Simulation summary

With hybrid DFT (HSE06), we obtain for a lithium substitutional on gallium complexed with a chlorine substitutional on oxygen in monoclinic Ga<sub>2</sub>O<sub>3</sub> (charge +1, spin 1, on the Ga site with 4 O at a mean 1.84 Å and the O site with 3 Ga at a mean 1.91 Å, about Cs symmetry, nucleus: O with 3 Ga at 1.86 to 2.04 Å, 2.4 Å from the atom with the most spin, mean of 2 alike) a N<sub>p</sub>↑ − N<sub>p</sub>↓ in the atom's PAW sphere of 0.157 electrons.
With r²SCAN+rVV10, we obtain for the band of the bend of SiH bonded to two Ge and Si (2 modes per cell) at the reacting site before the step Si-H* + MoO2Cl2 → Si-MoO2Cl* + HCl on H-passivated Si<sub>0.5</sub>Ge<sub>0.5</sub>(100)-2×1 surface with one H atom per dimer atom (cell covering 1.2 square nanometres) (remark: not checked against measurements; one random arrangement of the alloy) an IR intensity per cell with the field normal to the surface of 0.3 km/mol.
Calculations on deposition of solid W from gaseous W(CO)<sub>6</sub> and H<sub>2</sub>O by W(CO)<sub>6</sub> + 6 H<sub>2</sub>O → W + 6 CO<sub>2</sub> + 6 H<sub>2</sub>, with all other species gaseous with optB88-vdW//rev-vdW-DF2 (remark: this method missed its lab check, putting depositions too far uphill) yield a ΔE<sub>elec</sub> of reaction of 0.40 eV, a Δ<sub>r</sub>G at 200 °C, p<sub>i</sub> = 1 bar for every gas of -2.89 eV, a Δ<sub>r</sub>G at 300 °C, p<sub>i</sub> = 1 bar for every gas of -3.37 eV and a Δ<sub>r</sub>G at 400 °C, p<sub>i</sub> = 1 bar for every gas of -3.86 eV.
With hybrid DFT (HSE06), we obtain for an O vacancy in an m-HfO<sub>2</sub>(010) stack contacted on both sides by Mo(110) electrodes (distance to the outermost electrode plane 9.1 Å, interface 2, in HfO<sub>2</sub> (monoclinic), coordination 4 Hf, sheet density 9.4×10¹³ cm⁻²) (remark: one site in one model; not checked against measurements) an E<sub>f</sub>(E<sub>F</sub>,electrode) relative to molecular O<sub>2</sub> of 6.47 eV, an E<sub>scav</sub>(O), this site → interstitial in the electrode interior (negative = exothermic) of 5.99 eV and an interface segregation energy of O from this site, nearer interface (negative if favourable) of 1.75 eV.
With RPBE, we obtain for substitutional W on Si sites at the (103)[010] symmetric tilt grain boundary of C11b-WSi<sub>2</sub> (one antisite atom per 1.00 nm²) (remark: not checked against measurements) an impurity segregation energy at the most favourable site with respect to a substitutional lattice site in bulk WSi<sub>2</sub> (negative = exothermic) of -1.70 eV.
Calculations on Mg on In's site next to N on O's site in bixbyite In2O3 (space group Ia-3) (charge +1, spin 1/2, on the In site with 6 O at a mean 2.19 Å, about C1 symmetry, nucleus: In with 5 O at 2.16 to 2.20 Å and 1 N at 2.27 Å, 2.27 Å from the atom with the most spin) with DD-PBE0 on HSE06 geometries yield a quadrupolar coupling constant C<sub>Q</sub> of ¹¹⁵In of 127 MHz and a Voronoi spin population of the atom of -0.001 electrons.
With harmonic transition-state theory on rev-vdW-DF2, we obtain for the reaction Ni(EtCp)2* → Ni(EtCp)* + (EtCp)* on Ni/Si-terminated NiSi(111) precovered with 5.2 Cl per nm² (1.54 nm² of surface per periodic cell) (remark: this method missed its lab check on clean surfaces' barriers; the layer rearranges into a higher form than its reference, and a lower one may exist; the search may have missed a lower arrangement of the layer; a lower path may have been missed; any barrier to entering the layer is left out; DFT didn't follow the whole path; the saddle is mainly another motion than the bond's breaking; may be too fast, as any rise to the separated fragments isn't counted) a log10 of the reactive sticking coefficient at 300 °C, neglecting site blocking by the layer of -6.3.
Calculations on an O atom (bonded to 1 In, 1 Ga and 2 Zn; 2.74 Å from the defect) at an O vacancy with one H 4.4 Å away (charge +1; as H on metal; the missing O was bonded to 2 Ga and 1 Zn; the metals nearest to the vacant site are Ga at 1.8 Å, Ga at 2.0 Å, Zn at 2.7 Å, Zn at 2.9 Å and Zn at 3.2 Å) in amorphous InGaZnO<sub>4</sub> generated with a cooling rate of 3 K/ps with DFT (r2SCAN) (remark: not checked against measurements; a learned potential made the glass; without the cell's charged background, about 0.2 eV higher per unit of positive charge; with the core hole its sign may differ) yield an initial-state O 1s binding energy relative to the average for oxygen in the defect-free film of 0.29 eV and an initial-state chemical shift of the O 1s XPS binding energy from the same atom's defect-free value of 0.10 eV.
Calculations on an O atom (bonded to 2 In and 2 Zn; 3.71 Å from the defect) at an O vacancy holding one H (charge +1; as H on metal; the missing O was bonded to 3 In and 1 Zn; nearest metals In at 2.1 Å, In at 2.2 Å, In at 2.5 Å, Zn at 2.7 Å and In at 3.6 Å) in amorphous indium zinc oxide with an atomic In:Zn ratio of 2:1 with LAK on r²SCAN geometries (remark: such values missed their lab check; a learned potential made the glass; includes a lasting rearrangement of the glass) yield a C_Q(¹⁷O) of -2.68 MHz.
Calculations on a Zn atom (bonded to 3 O; to 4 O without the defect; 2.94 Å from the defect) at interstitial H (charge -1; as H on metal; nearest metals Zn at 1.7 Å, In at 1.9 Å, Zn at 2.9 Å, Zn at 3.4 Å and Ga at 3.5 Å) in amorphous In-Ga-Zn oxide (In:Ga:Zn = 2:1:3) with DFT (r2SCAN) (remark: not checked against measurements; a learned potential made the glass; usually not the lowest form at this charge; includes a lasting rearrangement of the glass; without the cell's charged background, about 0.2 eV higher per unit of positive charge; with the core hole its sign may differ) yield an initial-state Zn 1s binding energy relative to the average for zinc in the defect-free film of 0.56 eV and an initial-state chemical shift of the Zn 1s XPS binding energy from the same atom's defect-free value of 0.65 eV.
Calculations on a palladium substitutional on osmium in cubic Al1 Os1 (space group Pm-3m, no. 221) (chemical-potential range limited by precipitation of the pure elements or by vacancies forming spontaneously, without other compounds as competing phases) with RPBE on r²SCAN geometries (remark: not checked against measurements) yield a solution energy of Pd under Os-rich conditions, relative to bulk Pd of -1.11 eV and a solution energy of Pd under Al-rich conditions, relative to bulk Pd of -1.84 eV.
With DFT-PBEsol, we obtain for HfO<sub>2</sub>:Sc (12.5 cat%) in the monoclinic P21/c phase with compensating V_O on 3.12% of sites (epitaxial constraint: polar phase (111), biaxial strain +2%, orientation of lowest energy for this phase, 1 SQS, Hf<sub>28</sub>Sc<sub>4</sub>O<sub>62</sub>) (remark: not checked against measurements) a total energy difference with respect to the Pca2_1 ferroelectric film of -2.4 meV per formula unit.
Calculations on a single Rh adatom on Zn(0001) with DFT-PBEsol (remark: the same calculation in r2SCAN+rVV10 missed its lab check on metal adatoms; the adatom is partly embedded, or the surface buckles under it) yield an adatom adsorption energy, E<sub>ads</sub> = E(slab+atom) − E(slab) − E(atom) of -5.025 eV.
Calculations on the reaction O-H* + B(NMe2)3 → O-B(NMe2)2* + HNMe2 (first ligand exchange) on hydroxylated α-Al<sub>2</sub>O<sub>3</sub>(0001), with 15.3 bridging OH per nm² (calculated in a cell of 1.37 square nanometers) with r²SCAN+rVV10 (remark: charges from the smooth valence density) yield a Bader atomic charge on the reacting O centre at the saddle point of -1.53 e, a Bader atomic charge on the reacting H centre at the saddle point of 0.57 e, a Bader atomic charge on the reacting B centre at the saddle point of 2.21 e and a Bader atomic charge on the reacting N centre at the saddle point of -1.39 e.
Calculations on Ge on Y's site next to Hf on Y's site in cubic Y2O3 (space group Ia-3) (charge 0, on the Y site with 6 O at 2.28 Å and the Y site with 6 O at 2.25 to 2.33 Å, atom: Hf with 6 O at 2.00 to 2.28 Å, part of the defect) with DFT (r2SCAN) yield a net Bader charge on Hf in the ground state of 2.60 e.
Calculations on an O atom (bonded to 3 In and 1 Zn; 3.07 Å from the defect) at interstitial H (charge -1; as H on metal; nearest metals Zn at 1.7 Å, Ga at 1.7 Å, Zn at 2.6 Å, Ga at 3.2 Å and In at 3.3 Å) in amorphous 1:1:2 indium-gallium-zinc oxide with HSE06 on r²SCAN geometries (remark: such values missed their lab check; a learned potential made the glass; usually not the lowest form at this charge; includes a lasting rearrangement of the glass) yield a C_Q(¹⁷O) of -2.25 MHz.
Calculations on [Sn(C<sub>6</sub>H<sub>5</sub>O<sub>7</sub>)(OH)<sub>2</sub>(H<sub>2</sub>O)]⁻(aq) (octahedral, singlet, ligand bound by 1 alcohol O and 2 carboxyl O, protonated at carboxyl O; ligand, in any protonation state: citrate) with ωB97M-V/SMD//B3LYP-D4 with no outer waters yield an IAO charge on Sn of 1.96 e, a ligand IAO charge, citrate of -2.04 e, an average IAO charge per hydroxide ligand of -0.55 e, an aqua ligand charge (IAO) of 0.19 e and an intrinsic atomic orbital (IAO) charge of the most positive hydrogen of 0.445 e.
Calculations on a single Zn atom adsorbed on Al(111) with DFT-PBEsol (remark: the same calculation in r2SCAN+rVV10 missed its lab check on metal adatoms) yield an adatom adsorption energy, E<sub>ads</sub> = E(slab+atom) − E(slab) − E(atom) of -0.962 eV.
With DFT (r2SCAN), we obtain for a niobium substitutional on zirconium complexed with a germanium substitutional on zirconium in monoclinic ZrO<sub>2</sub> (charge state -1) (remark: such values missed their lab check, which had only other elements) an initial-state Zr 3d core-level binding energy shift relative to the pristine crystal for an atom 2.9 Å from the defect center of -0.05 eV, an initial-state Zr 3d core-level binding energy shift relative to the pristine crystal for an atom 4.3 Å from the defect center of -0.27 eV and an initial-state Zr 3d core-level binding energy shift relative to the pristine crystal for an atom 4.8 Å from the defect center of -0.27 eV.
Calculations on Ca on Hf's site next to Ti on Hf's site in monoclinic HfO2 (space group P21/c) (charge -1, spin 1/2, about C1 symmetry, nucleus: Ti with 6 O at 1.84 to 2.16 Å, part of the defect, 2.78 Å from the atom with the most spin) with DD-PBE0 on HSE06 geometries (remark: not checked against measurements; this charge is never the stable one) yield a C<sub>Q</sub>(⁴⁷Ti) of -20.0 MHz.
Calculations on HBr adsorbed on bare Re(0001) (coverage 0.95 per nm², intact) with r²SCAN+rVV10 (remark: at best metastable, as a reacted form is lower in r2SCAN+rVV10) yield an E<sub>def</sub>,surf of 0.04 eV, an adsorbate distortion energy of 0.00 eV, an adsorbate-surface interaction energy relative to the deformed fragments of -0.56 eV, a nonlocal dispersion contribution to the adsorption energy of -0.23 eV, a change in zero-point energy upon adsorption of 0.03 eV and a highest-frequency harmonic mode of the adsorbate of 2440 cm^-1.
With hybrid DFT (HSE06), we obtain for the C_N substitutional defect near the Al<sub>2</sub>O<sub>3</sub>/GaN(0001) interface (d = 1.5 Å into GaN, interface 1: Ga-polar GaN(0001)/Al<sub>2</sub>O<sub>3</sub>) (remark: one site in one model; a metastable level; includes a wider rearrangement of the stack; this method missed its lab check) a +2/+1 trap level above the GaN valence band edge of 1.16 eV.
Calculations on the reaction NiCp(NO)* → Ni(NO)* + (Cp)* on Ni-terminated δ-Ni2Si(100) (axes b < a < c) precovered with 7.6 H per nm² (1.05 nm² of surface per periodic cell) with r²SCAN+rVV10//rev-vdW-DF2 (remark: the same calculation in rev-vdW-DF2 missed its lab check on clean surfaces' barriers; the layer rearranges into a higher form than its reference, and a lower one may exist; the barrier may be too high, as the path starts above the reactants' lowest state) yield an E<sub>a</sub> from the adsorbed reactant of 1.49 eV.
Calculations on a substitutional tellurium atom complexed with a substitutional carbon atom in Si-I (charge +1, spin 1/2, about C3v symmetry, nucleus: Si with 4 Si at 2.35 to 2.36 Å, 8.29 Å from the atom with the most spin, mean of 3 alike) with hybrid DFT (HSE06) (remark: sensitive to the k-mesh; the isotropic part lacks core polarization) yield an isotropic part of the ²⁹Si hyperfine tensor of -4.81 MHz and an anisotropic HF interaction constant b for ²⁹Si (defined by A∥ = a + 2b) of -0.35 MHz.
Calculations on the band of the rock of CH3 bonded to N (the 3rd highest in wavenumber of 4 such; one mode per cell) at the reacting site after the step SiMe3(NMe2) → SiMe3* + NMe2* on unpassivated Ge(100) reconstructed into asymmetric dimers with p(2×2) periodicity (cell covering 1.3 square nanometres) with r²SCAN+rVV10 (remark: not checked against measurements; the product may have lower forms) yield an IR intensity per cell with the field normal to the surface of 0.0 km/mol.
Calculations on a free-standing (101) slab of tetragonal (P42/nmc) ZrO<sub>2</sub> with 6 cation layers (indexed on a 3.6 × 3.6 × 5.2 Å cell, with 2 H2O taken up on each face, doped with 1 Ti for Zr per 45 Å² cell, dopants in the second cation layer) with r²SCAN+rVV10 (remark: not checked against measurements; sensitive to the arrangement of H; the k-mesh can miss a band edge) yield an ionisation energy I for the face near the dopant sites of 6.81 eV, an ionization energy at the surface far from the dopants of 6.64 eV, an electron affinity χ on the dopant side of 3.19 eV, a depth of the conduction band minimum below the vacuum level of the far face of 3.02 eV and a calculated electronic band gap (counting any surface states) of 3.62 eV.
Calculations on Pca2₁ HfO<sub>2</sub> with 12.5% Al on cation sites, compensated by vacancies on 3.12% of O sites ((111) thin film, in-plane biaxial strain -2%, one Hf<sub>28</sub>Al<sub>4</sub>O<sub>62</sub> quasirandom supercell, homogeneous ferroelectric switching with the path passing through the tetragonal polymorph) with r²SCAN+rVV10 (remark: this method missed its lab check; a more distorted form of the stress-free polar phase is lower; the path passes a structure below both polar states; the tetragonal structure is distorted; real films switch at far lower fields) yield an intrinsic coercive field from max. dE/dP along the path, forward switching of 12.8 MV/cm and an intrinsic coercive field for backward switching, from the steepest slope of the energy path of 23.3 MV/cm.
Calculations on an O atom (neighbours Ga at 1.81 Å (which has 4 O), Ga at 1.87 Å (4 O), In at 2.20 Å (6 O)) in amorphous indium gallium oxide with an atomic In:Ga ratio of 1:2 (sample 6, generated by quenching, no defect introduced, smeared by 1 eV, energy axis anchored to the peak position measured for ZnO) with r²SCAN with a full core hole (remark: such values missed their lab check; a learned potential made the glass) yield a leading-edge position of the O K-edge XAS at σ<sub>abs</sub> = 0.25 Mb of 532.48 eV, an O K-edge XAS centroid (528–548 eV) of 538.36 eV, a 1st peak energy in O K-XANES (of 3 peaks) of 534.1 eV, an O K-edge absorption peak energy (2nd of 3 peaks) of 535.9 eV and an oxygen K-edge NEXAFS peak position (3rd peak out of 3) of 538.9 eV.
Calculations on the gas-phase reaction Ti(iPr)(OMe)3 → Ti(OMe)3 + iPr with PBE0-D3(BJ) yield a ΔS<sub>rxn</sub> at 298 K and 1 bar of 198 J/(mol K).
Calculations on the reaction Mg* + 2 F* + 2 CH4(g) → Mg vacancy + Mg(CH3)2(g) + 2 HF(g) at a top Mg atom (originally bonded to 3 O and 3 F) on fluorinated MgO(111), with 13.1 F per nm² (simulation cell with a 1.22 nm² cross-section parallel to the surface) with RPBE//r²SCAN+rVV10 (remark: r2SCAN+rVV10 missed its lab check on which materials etch) yield a net reaction energy per atom removed of 9.14 eV.
Calculations on GeCl<sub>2</sub> + GeH<sub>3</sub> → GeCl + GeH<sub>3</sub>Cl (abstraction, gas phase) with CCSD(T)//ωB97X-D3(BJ) yield a ΔH of reaction at 298 K of -5.7 kJ/mol.
With rev-vdW-DF2 on r²SCAN+rVV10 geometries, we obtain for a single B atom on free-standing single-layer 1H-WS<sub>2</sub> with a monovacancy in the upper S plane (at the top of the permeation barrier) (remark: bonds of the sheet break open) a net spin magnetisation of 1 Bohr magnetons.